compound; space group; method; cell volume per atom [Å^3/atom]
InPb2; I4/mmm; DFT (LDA); 28
In₈N₄P₂SbAs; Cm; DFT-HSE06; 21